amorphous Ta2O5 with 4.7 OH per nm², reaction O-H* + MoOF4 → O-MoOF3* + HF, 1.27 nm² cell by HSE06-D3(BJ)//r2SCAN+rVV10 (remark: not checked against measurements; one patch of a glass that a learned potential made; the slab has a lower form) -> ΔE$_{rxn}$ (separated reactants → adsorbed products) -1.99 eV, reaction energy to the fully separated products, referenced to the separated reactants -1.28 eV, by-product desorption energy 0.71 eV
C on Si's site near the interface of nitrided SiO2 on 4H-SiC(11-20), 0.9 Å into the 4H-SiC from interface 2, at a site bonded to 1 C + 2 N + 1 O by HSE06 hybrid DFT (remark: one site in one model; one charge is only metastable; this method missed its lab check) -> thermodynamic transition level ε(-1/-2) relative to the valence band maximum of amorphous SiO$_{2}$ 6.42 eV, separation between the amorphous SiO$_{2}$ conduction-band edge and the -1/-2 trap level, E$_{C}$ − E$_{t}$ 1.05 eV
low-density amorphous InGaZnO$_{4}$ (4.75 g/cm³), Zn atom (bonded to 3 O; 3.79 Å from the defect) at an O vacancy holding one H (charge -1; as H on metal; the missing O was bonded to 1 In, 1 Ga and 1 Zn; nearest metals In at 1.7 Å, Zn at 1.8 Å, Ga at 2.3 Å, In at 3.7 Å and In at 4.2 Å) by LAK on r2SCAN geometries (remark: such values missed their lab check; a learned potential made the glass; metals trap two of the electrons, and in HSE06 such forms are almost never as stable as charge +1) -> ⁶⁷Zn quadrupolar coupling constant C_Q -50.7 MHz
isolated neutral He–W atom pair, zero of energy at infinitely separated atoms, lowest electronic state obtained by scalar-relativistic LDA (remark: not checked against measurements; lacks spin-orbit coupling, which matters here) -> interaction potential at an internuclear distance of 1.2 Å 7.471 eV, interaction potential at an internuclear distance of 1.3 Å 4.541 eV, interaction potential at an internuclear distance of 1.4 Å 2.794 eV, interaction potential at an internuclear distance of 1.5 Å 1.793 eV, interaction potential at an internuclear distance of 1.6 Å 1.250 eV, interaction potential at an internuclear distance of 1.8 Å 0.713 eV
gas-phase reaction Al(SiH3)3 → Al(SiH3)2 + SiH3 by CCSD(T)//PBE0-D3(BJ) (remark: not checked against measurements) -> ΔH$_{diss}$(298 K) of the bond 280.0 kJ mol⁻¹
N$_{2}$H$_{4}$ on mono-F-terminated Si(100)-(2×1), both dimer atoms carrying one F each, not dissociated, surface concentration 0.85E14 cm-2 by r2SCAN+rVV10 -> total Bader charge summed over the adsorbate atoms, net of nuclear charge 0.05 e, E$_{vac}$(after adsorption) − E$_{vac}$(before adsorption) -0.71 eV
clean InP(110), reaction Mg(C5H5)2(g) → MgC5H5* + C5H5* (dissociative adsorption; MgC5H5 goes to the In atom and C5H5 to the P atom) at two top atoms that surface each other across a trough (bare In and bare P), 1.47 nm² cell by rev-vdW-DF2//r2SCAN+rVV10 (remark: r2SCAN+rVV10 missed its lab check on barriers; a lower path may exist) -> barrier height with respect to an intermediate 1.12 eV, ΔE‡ measured from the infinitely separated reactants 0.17 eV, reverse barrier from an intermediate 0.25 eV, overall energy barrier (largest rise from any state to a later one) 1.12 eV
orthorhombic (oIII, Pca2_1) HfO$_{2}$ with 1.56% of its oxygen sites left vacant without charge compensation, (111) film at 0% biaxial strain, Hf32O63 cell, uniform polarization reversal with the polar and spacer layers swapping roles by DFT-LDA (remark: not checked against measurements; another path to the same state is lower) -> energy barrier for polarization reversal 119.5 meV per formula unit
cyclo[C(CH$_{2}$CH)CH(O)CHCHCHCH]* + O* → cyclo[C(CHCH)CH(O)CHCHCHCH]* + OH* on Ru(10-11) by rev-vdW-DF2 -> d$_{TS}$(C-H), breaking bond 1.51 Å, r(H···O) of the newly forming bond in the transition structure 1.16 Å, TS imaginary mode frequency with a frozen slab (absolute value) 1321 1/cm, net charge on the adsorbate at the saddle point (Bader partitioning) -1.84 e, ZPE correction to the forward barrier -0.18 eV
gaseous TaClBr4, name: tetrabromochlorotantalum by ωB97M-V//ωB97X-D3(BJ) (remark: not checked against measurements) -> vertical ionization potential 10.23 eV, adiabatic ionization energy (AIE) including structural rearrangement of the cation 9.36 eV, EA_v 2.67 eV, adiabatic electron affinity 2.96 eV, anion VDE 3.17 eV
Ti$_{3}$AlC(001)/a-HfO$_{2}$/Ti$_{3}$AlC(001) stack, model's 4 Al atoms bonded to eight Ti and one Hf in the electrode in a stack by PBEsol on r2SCAN geometries (remark: atoms' shifts narrowly missed their lab check; one small model of the interface; the stack's own moments are left out; the frozen core made Al's shifts 12% off in test molecules) -> mean Al 2p XPS binding-energy shift (initial-state approximation, referenced to the mean line position inside the electrode) -0.27 eV, lowest Al 2p binding energy shift in the initial-state approximation, relative to the average binding energy in the electrode interior -0.41 eV, highest Al 2p binding energy shift without final-state screening, with zero at the mean line in the electrode interior -0.12 eV
amorphous SiO2 with 4.1 OH per nm², band of the antisymmetric C-H stretch of CH3 bonded to N (the higher in wavenumber of 2 such; one mode per cell) at the reacting site before the step O-H* + O-SiMe2(NMe2)* → (O)2SiMe2* + HNMe2 (earlier: SiMe2(NMe2)2 binds at O-H and loses NMe2 as HNMe2), 1.5 nm² cell by r2SCAN+rVV10 (remark: one small patch, and a learned potential made the glass) -> bond length averaged over the stretching bonds 1.090 Å, k$_{∥}$ (Cartesian, interatomic, along the bond) 30.5 eV/Å²
β-Si$_{3}$N$_{4}$(0001) with mixed NH$_{2}$ (6.0 per nm²) and NH (6.0 per nm²) termination, reaction N-H* + Hf(NMe2)4 → N-Hf(NMe2)3* + HNMe2 (first ligand exchange), 1.50 nm² supercell by transition-state theory on r2SCAN+rVV10 (remark: this method missed its lab check on barriers) -> log₁₀ of the first-order rate constant for reaction from the adsorbed state, in s⁻¹, at 100 °C 3.9, log₁₀ of the first-order rate constant for reaction from the adsorbed state, in s⁻¹, at 200 °C 5.7, log₁₀ of the first-order rate constant for reaction from the adsorbed state, in s⁻¹, at 300 °C 6.9, log₁₀ of the first-order rate constant for reaction from the adsorbed state, in s⁻¹, at 400 °C 7.8
dissociation of adsorbed CH$_{3}$CHC into adsorbed CH$_{2}$CHC and H on Ir(211) by harmonic transition-state theory on RPBE//rev-vdW-DF2 -> log10 of the forward rate coefficient in s⁻¹ at 200 °C 5.4, log10 of the forward rate coefficient in s⁻¹ at 300 °C 6.6, log10 of the forward rate coefficient in s⁻¹ at 400 °C 7.5, log10 of the backward rate constant in site⁻¹ s⁻¹ at 300 °C and unit coverages 4.3
cubic ScAl$_{3}$ [Pm-3m, #221], boron trapped by the aluminum vacancy, B with 4 Al and 4 Sc neighbors by RPBE on rescaled r2SCAN geometries (remark: not checked against measurements) -> interstitial B–vacancy binding energy without zero-point correction (positive = attractive) 0.58 eV, trapping energy of interstitial boron at the vacancy (positive if trapping is favourable, including r2SCAN zero-point energy) 0.65 eV
polar orthorhombic Hf$_{0.5}$Zr$_{0.5}$O$_{2}$ (space group 29) with cation-site Mg at 3.12% and compensating O vacancies on 1.56% of the O sublattice, (111) thin film, in-plane biaxial strain +3%, one Zr$_{16}$Hf$_{15}$MgO$_{63}$ quasirandom supercell, homogeneous ferroelectric switching along the polar/spacer layer-exchange path by HSE06 on r2SCAN+rVV10 geometries (remark: another path to the same state is lower) -> theoretical band-gap energy (at the transition state) 5.46 eV
gas-phase reaction Ti(NEtMe)(OMe)3 → Ti(NEtMe)(OMe)2 + OMe by PBE0-D3(BJ) -> initial-state Ti-O bond length for the ligand that is lost 1.802 Å, cumulative Wiberg-Mayer bond order of the leaving ligand to the remaining fragment 0.93, relaxed force constant (1/compliance constant) of the scissile bond 343 N/m, Bader fragment charge of the leaving ligand before dissociation -0.60 e, electronic dissociation energy to unrelaxed fragments 450 kJ mol⁻¹
amorphous In-Ga-Zn-O (In:Ga:Zn = 2:1:1), O atom (bonded to 3 In and 1 Ga; 2.61 Å from the defect) at interstitial H (charge -1; as H on metal; nearest metals Ga at 1.5 Å, In at 2.3 Å, In at 2.9 Å, In at 3.1 Å and In at 3.3 Å) by r2SCAN meta-GGA (remark: such values missed their lab check; a learned potential made the glass; usually not the lowest form at this charge; includes a lasting rearrangement of the glass) -> C_Q (e²qQ/h) of ¹⁷O -2.58 MHz, asymmetry parameter η of the electric field gradient tensor 0.55
clean (001) surface of germanium with 2×1 periodicity, reaction Ge2H6(g) → GeH3* + GeH3* (dissociative adsorption; the two halves go to facing atoms of two dimer rows) at whichever two nearby dimer atoms give the lowest path (bare Ge and bare Ge), 2.56 nm² supercell by rev-vdW-DF2//r2SCAN+rVV10 (remark: not checked against measurements) -> adsorption energy prior to reaction, negative for binding -0.50 eV, energy of reaction, from isolated reactants to product -1.24 eV, energy of the product at the best site found, relative to the separated reactants -1.61 eV
clean Co(0001) surface, inhibitor layer of acetylacetone (enol) (bound by Hacac → C5H7O2* + ½ H2), 1.47 nm² slab cell, inhibitor loading 0.7 molecules/nm² by r2SCAN+rVV10 -> θ$_{vdW}$ 0.25, maximum pinhole diameter 8.0 Å, mean thickness of the molecular layer, from the surface to each molecule's top atom 4.0 Å
amorphous In-Ga-Zn-O (In:Ga:Zn = 1:2:1), Ga atom (bonded to 4 O at 1.82 to 1.85 Å), undefected host, quenched structure no. 3 by r2SCAN meta-GGA (remark: such values missed their lab check; a learned potential made the glass) -> nuclear quadrupole coupling constant C_Q of ⁷¹Ga -12.1 MHz, asymmetry parameter η of the electric field gradient tensor 0.72
ZrO$_{2}$:(In,Nb) in the polar Pca2₁ phase, on 12.5% and 12.5% of cation sites respectively, fully relaxed, one Zr$_{24}$In$_{4}$Nb$_{4}$O$_{64}$ SQS, uniform shift-across (SA) switching path through Pbcm, O passing through the cation planes by r2SCAN+rVV10 (remark: not checked against measurements) -> energy barrier for polarization reversal 118.9 meV per formula unit, end-point energy difference of the switching path (final minus initial) at fixed dopant arrangement 2.4 meV per formula unit, spontaneous polarisation along c, taken as half the switched charge 67.3 μC cm⁻²
the reactant complex of the gas-phase protolysis Al(CH3CH(CH3)O)(CH3)2 + HCOOH → Al(CH3CH(CH3)O)(HCOO)(CH3) + CH4, singlet by r2SCAN-D4//ωB97X-D3(BJ) (remark: not checked against measurements) -> H$_{rel}$ (298 K, separated reactants as zero) -79.7 kJ mol⁻¹
wurtzite AlN alloyed with Mg and Ti at 8.33% and 8.33% of the cation sites, respectively, 0 GPa, Al$_{40}$Mg$_{4}$Ti$_{4}$N$_{48}$ quasirandom supercell, single configuration by HSE06 hybrid DFT (remark: the same calculation in r2SCAN+rVV10 missed its lab check) -> electronic dielectric constant in the basal plane 4.43, ε$_{∞}$ parallel to c 4.71